CuPd7As2 [I4/mmm, No. 139]
functional: HSE06
DOS within ~0.2 eV of EF: 0.349 states/eV per atom